First-principles data

BiGeInS4, atomically thin sheet by PBEsol (remark: doubtful: the gap is so narrow that the bands may be inverted) → average electron effective mass 0.18 mₑ